Simulation summary

DFT (r2SCAN) predicts that rhombohedral ordered Mg0.5Zn0.5O [#166] has a static εr of 15.7.

r2SCAN-L gives trigonal ordered Hf0.5Ti1.5SiC3 [#156] (+1.5% biaxial strain parallel to (0001)) an average volume per atom of 12.9 Å³/atom.

r2SCAN+D3(BJ) gives trigonal HfSnS2Se2 [#164] an E_form of -1.07 eV per atom.

hybrid DFT (HSE06) predicts that tetragonal ordered GaP0.8Sb0.2 [#119] has a calculated minimum vertical band gap of 1.440 eV and a hole effective mass (harmonic mean over directions) of 0.217 m_e.

r2SCAN+SOC predicts that orthorhombic TiMo3B4 [#25] has an E_form of -0.69 eV per atom.

TM gives tetragonal W3Al4 [#139] (at the lattice parameters of W3Si4) a DOS within ~0.2 eV of EF of 0.658 states/eV per atom.

DFT (PBEsol) predicts that orthorhombic Ni2CuAl [#47] has a calculated bandgap energy of 0.00 eV.

SG4 gives trigonal In2SnSTe2 [#156] a DOS within ~0.2 eV of EF of 0.438 states/eV per atom.

hybrid DFT (HSE06) gives MgY2HfO6 [R-3] an average volume per atom of 12.5 Å³/atom.

DFT (LDA) gives tetragonal VW2NbSi8 [#123] a DOS within ~0.4 eV of EF of 0.273 states/eV per atom.

DFT (PBEsol) gives tetragonal Cu2HgSiS4 [#121] a hole effective mass (harmonic mean over directions) of 0.326 m_e, a G_VRH of 30.42 GPa, an aggregate Young's modulus Y (VRH) of 81.54 GPa, a C11 of 112.8 GPa and a C12 of 75.39 GPa.

DFT (PBEsol) predicts that monoclinic AlGa3GeAs2Se [#8] has an average electron effective mass of 0.05 m_e.

hybrid DFT (HSE06) predicts that rhombohedral InGa5BN7 [#160] has an average electron effective mass of 0.22 m_e.

DFT (PBEsol) predicts that tetragonal Ti3Mn2Fe [#123] (biaxially strained by +3% in the (001) plane, cell otherwise fixed) has an average nearest-neighbor distance of 2.592 Å, a minimum first-shell coordination distance d_min of Fe of 2.591 Å and a longest Fe–neighbour distance in the first coordination sphere of 2.591 Å.

DFT (r2SCAN) gives rhombohedral Al5As3Bi2 [#160] (at the lattice parameters of Al5As3Sb2) an average nearest-neighbor distance of 2.490 Å and a mean distance between the bismuth site and the 4 closest atoms of 2.643 Å.

DFT (LDA) predicts that tetragonal Ba2Zn2BiSbF2 [#99] has an E_form of -1.84 eV per atom.